Q: What does hybrid DFT (HSE06) give for a neutral Mn-on-Mg antisite defect (next to 1 Bi, 10 Mg and 1 Mn) in Mg₁₄MnBi (P6̄m2, hexagonal) (32-atom cell)?
A: The mean density of states in a window of roughly ±0.4 eV centred on EF is 0.392 states/eV per atom, the electron spin polarization in an energy window around EF is -9.59 %, the total spin moment per cell is 12.36 μB and the maximum atom-resolved spin moment is 4.605 μB.

Task: estimate the DFT (PBEsol) result for Rh-site Pt (site 1 of 3) in Sr₂Rh₄CuSb₃ (C222, orthorhombic) (1 in 12).
Answer: mean density of states in a window of roughly ±0.4 eV centred on EF 0.629 states/eV per atom

Task: estimate the DFT (PBEsol) result for Ga-site Si (9-fold site) in Gd₄PdGa₁₂ (Im3̄m, cubic) (1 in 24).
Answer: mean density of states in a window of roughly ±0.4 eV centred on EF 0.397 states/eV per atom and maximum atom-resolved spin moment 6.955 μB

Q: What does BEEF-vdW give for a neutral vacancy on the Ga sublattice in Sr₆RhGa₂ (P31m, trigonal) (27-atom cell)?
A: The mean density of states in a window of roughly ±0.4 eV centred on EF is 0.791 states/eV per atom.

Q: What does hybrid DFT (HSE06) give for a neutral vacancy on the Ti sublattice (site 2 of 2) in Ti₈AlC₄ (I4/m, tetragonal) (26-atom cell)?
A: The mean density of states in a window of roughly ±0.4 eV centred on EF is 0.406 states/eV per atom.

Task: estimate the HISS result for CoNiInSb (Pmma, orthorhombic).
Answer: mean density of states in a window of roughly ±0.4 eV centred on EF 0.355 states/eV per atom, electron spin polarization in an energy window around EF -7.23 % and maximum atom-resolved spin moment 1.684 μB

Task: estimate the hybrid DFT (HSE06) result for In-site Sc in B1 indium phosphide (1 in 16).
Answer: mean density of states in a window of roughly ±0.4 eV centred on EF 0.379 states/eV per atom

Task: estimate the TM result for MgCuAs (P3m1) (remark: doubtful: the average over energy may be far from the value at the Fermi level itself, and can even change the other way).
Answer: mean density of states in a window of roughly ±0.4 eV centred on EF 0.151 states/eV per atom

Task: estimate the r2SCAN+SOC result for a neutral Pd interstitial in PdSbF₆ (Fm3̄m, cubic) (32-atom cell).
Answer: mean density of states in a window of roughly ±0.4 eV centred on EF 0.742 states/eV per atom

Q: What does DFT (r2SCAN) give for Si-site As (site 3 of 3) in Ti₁₃Si₃ (Pmm2, orthorhombic) (1 in 6)?
A: The mean density of states in a window of roughly ±0.4 eV centred on EF is 1.018 states/eV per atom.

Task: estimate the DFT (r2SCAN) result for Ti₃Nb₂W₂N₇ (P3m1, trigonal).
Answer: mean density of states in a window of roughly ±0.4 eV centred on EF 0.359 states/eV per atom

Task: estimate the hybrid DFT (HSE06) result for Ge substituting for In in Zr5In2Sn (I4/mcm) (1 in 8).
Answer: mean density of states in a window of roughly ±0.4 eV centred on EF 0.755 states/eV per atom

Task: estimate the hybrid DFT (HSE06) result for a neutral Zn-on-La antisite defect in La₂Pt₄Zn₃Al (P4̄m2, tetragonal) (30-atom cell).
Answer: mean density of states in a window of roughly ±0.4 eV centred on EF 0.419 states/eV per atom

Task: estimate the vdW-DF-cx result for Hf₅ZrC₃N₃ (Amm2, orthorhombic).
Answer: mean density of states in a window of roughly ±0.4 eV centred on EF 0.226 states/eV per atom

Task: estimate the HISS result for As-site S (next to 1 Al and 3 Ga) in Ga₂AlN₂As (P3m1, trigonal) (25% S) (remark: doubtful: the cells may differ in a second way, such as a distortion that only some of them made, so their differences needn't come from the stated change).
Answer: mean density of states in a window of roughly ±0.4 eV centred on EF 0.077 states/eV per atom

Q: What does DFT (PBEsol) give for a neutral Mg-on-Si antisite defect (9-fold site) in MgScPt₄Si₂ (Amm2, orthorhombic) (24-atom cell)?
A: The mean density of states in a window of roughly ±0.4 eV centred on EF is 0.329 states/eV per atom.

Task: estimate the DFT-LDA result for N-site C (next to 4 Ti and 2 Zr) in ordered Zr₀.₂₅Ti₀.₇₅N (I4/mmm, tetragonal) (1 in 16).
Answer: mean density of states in a window of roughly ±0.4 eV centred on EF 0.411 states/eV per atom

Q: What does MS-B86bl give for MgNi4Sb (F-43m)?
A: The mean density of states in a window of roughly ±0.4 eV centred on EF is 0.918 states/eV per atom.

Q: What does rev-vdW-DF2 give for B-site Ga in LaOs₂B₂ (Fddd, orthorhombic) (1 in 12)?
A: The mean density of states in a window of roughly ±0.4 eV centred on EF is 0.473 states/eV per atom.

Q: What does DFT (r2SCAN) give for CoPt₂Rh₁₂ (I4/m, tetragonal)?
A: The mean density of states in a window of roughly ±0.4 eV centred on EF is 1.305 states/eV per atom, the electron spin polarization in an energy window around EF is 1.66 %, the maximum atom-resolved spin moment is 2.244 μB and the mixing enthalpy with respect to I4/m PtRh₄ and I4/m CoRh₄ is -3.603 meV atom⁻¹.

Q: What does hybrid DFT (HSE06) give for a neutral Ti-on-Ga antisite defect (next to 4 Ga, 1 Hf and 7 Ti) in HfTi₅Ga₆ (Immm, orthorhombic) (36-atom cell)?
A: The mean density of states in a window of roughly ±0.4 eV centred on EF is 0.558 states/eV per atom.

Q: What does HSE03 give for a substitutional Li impurity in hcp silver (P6₃/mmc, hexagonal) (1 in 36)?
A: The mean density of states in a window of roughly ±0.4 eV centred on EF is 0.247 states/eV per atom.

Task: estimate the r2SCAN+SOC result for ThCd₂ (P6/mmm, hexagonal).
Answer: mean density of states in a window of roughly ±0.4 eV centred on EF 0.755 states/eV per atom

Q: What does DFT-LDA give for TaCrB₄ (P6/mmm, hexagonal)?
A: The mean density of states in a window of roughly ±0.4 eV centred on EF is 0.513 states/eV per atom, the electron spin polarization in an energy window around EF is 27.81 % and the maximum atom-resolved spin moment is 1.146 μB.

Task: estimate the HISS result for a neutral vacancy on the La sublattice in La₂Pd₂In (P4/mbm, tetragonal) (30-atom cell).
Answer: mean density of states in a window of roughly ±0.4 eV centred on EF 0.512 states/eV per atom

Q: What does SG4 give for Ba₆Au₃Cu₉ZnAs₁₁ (C222, orthorhombic)?
A: The mean density of states in a window of roughly ±0.4 eV centred on EF is 0.350 states/eV per atom.

Task: estimate the r2SCAN+D3(BJ) result for Pd₅Si (Cmcm, orthorhombic).
Answer: mean density of states in a window of roughly ±0.4 eV centred on EF 0.635 states/eV per atom

Task: estimate the v2-sregTM result for As-site P (site 4 of 4) in In₅Al₂N₃As₄ (R3m, rhombohedral) (25% P).
Answer: mean density of states in a window of roughly ±0.4 eV centred on EF 0.062 states/eV per atom

Task: estimate the rVV10 result for PtSTe (Cm).
Answer: mean density of states in a window of roughly ±0.4 eV centred on EF 0.301 states/eV per atom, polycrystalline shear modulus in the Voigt-Reuss-Hill approximation 25.86 GPa, isotropic Young's modulus in the Voigt–Reuss–Hill (VRH) scheme 64.77 GPa, VRH Poisson's ratio 0.252, longitudinal wave speed cL in a polycrystal 3.103 km s⁻¹ and polycrystalline transverse sound velocity 1.786 km s⁻¹

Q: What does r2SCAN+rVV10 give for N-site F in θ-tantalum nitride (P6̄m2, hexagonal) (1 in 18)?
A: The mean density of states in a window of roughly ±0.4 eV centred on EF is 0.150 states/eV per atom.

Q: What does AM05 give for a neutral Al-on-Cu antisite defect in PtNi₂CuAl₄ (Pmmm, orthorhombic) (32-atom cell)?
A: The mean density of states in a window of roughly ±0.4 eV centred on EF is 0.293 states/eV per atom.

Task: estimate the DFT (r2SCAN) result for HfZrMoN₃ (P6̄m2, hexagonal).
Answer: mean density of states in a window of roughly ±0.4 eV centred on EF 0.523 states/eV per atom